compound, space group, theory, cell volume per atom [Å³/atom]
lead hafnium tin oxide (Pb₂HfSnO₆), "P4/mmm, no. 123", PET-MAD-S 1.6 (machine-learned potential), 13.8